formula; space group; method; remark; formation energy per atom [eV/atom]
TaAl5; P6322; PET-MAD-S 1.6 (machine-learned potential); -; -0.21
tetragonal SnSiO4; I-4, no. 82; SevenNet-0 (machine-learned potential); -; -2.10
monoclinic Zr5HfC3N3; Cm, no. 8; DFT (PBEsol); -; -1.51
Mg2PbSnS4; Cmmm; DFT (PBE); doubtful: it includes the strain energy of another functional's geometry; -0.81
ZnCTe2; R3m; DFT-LDA; -; 0.78
cubic CoRh; Pm-3m, no. 221; DFT-LDA; -; 0.26
tetragonal In5PAs4; I-4, no. 82; DFT (PBE); doubtful: it includes the strain energy of another functional's geometry; -0.22
tetragonal AlNiCoNb; P4mm, no. 99; DFT (PBE); -; -0.41
monoclinic PtHfS2Se2; C2/m, no. 12; vdW-DF-C09; -; -0.98
cubic Ru2Nb; Fd-3m, no. 227; PET-MAD-S 1.6 (machine-learned potential); -; -0.06
cubic Zn4MgO8; F-43m, no. 216; revPBE; doubtful: it includes the strain energy of another functional's geometry; -0.63
hexagonal HfZrN2; P-6m2, no. 187; MACE-MPA-0 (machine-learned potential); -; -1.75
trigonal HgMg5S6; P3m1, no. 156; PET-OMat-S (machine-learned potential); -; -1.20
monoclinic W3Re2S5Se5; Cm, no. 8; r²SCAN+SOC; doubtful: it includes the strain energy of another functional's geometry; -0.54
BaCo9P5; P63/mmc; DFT (PBE); -; -0.63
tetragonal ZrHfO4; P-4m2, no. 115; AM05; -; -3.42
trigonal SnGe5Si2; P3m1, no. 156; PET-OMat-S (machine-learned potential); -; 0.06
tetragonal SnScY; I4/mmm, no. 139; PET-OMat-S (machine-learned potential); -; -0.67
rhombohedral GeSi3O8; R3m, no. 160; DFT (r2SCAN); doubtful: it includes the strain energy of another functional's geometry; -2.56
Fe4Co3Mn; P4/mmm; MACE-MPA-0 (machine-learned potential); -; 0.00
trigonal SnGe2Te3; P-3m1, no. 164; DFT (PBEsol); -; -0.15
hexagonal Li6CSe; P-6m2, no. 187; AM05; -; -0.21
Pb4S3Te; Cm; DFT (PBEsol); -; -0.37
rhombohedral ReSTe; R3m, no. 160; DFT (PBEsol); doubtful: it includes the strain energy of another functional's geometry; -0.06
rhombohedral HfZrSiN; R3m, no. 160; optB88-vdW; doubtful: it includes the strain energy of another functional's geometry; -1.14
AgBO2; P21/c; BLYP; doubtful: it includes the strain energy of another functional's geometry; -1.52
cubic AlCuPtNi; F-43m, no. 216; DFT (PBE); -; -0.44
trigonal GaIn3Te2Se2; P3m1, no. 156; PET-OMAD-S+D3(BJ) (machine-learned potential); -; -0.32
orthorhombic Ga4P3As; Amm2, no. 38; DFT (PBE); doubtful: it includes the strain energy of another functional's geometry; -0.37
orthorhombic Al3Rh2Ir; Cmmm, no. 65; PET-OMAD-S (machine-learned potential); -; -1.04
rhombohedral BiAl2ScO6; R3, no. 146; DFT-LDA; doubtful: it includes the strain energy of another functional's geometry; -3.02
trigonal FeCu2SSe2; P3m1, no. 156; DFT (r2SCAN); doubtful: it includes the strain energy of another functional's geometry; -0.15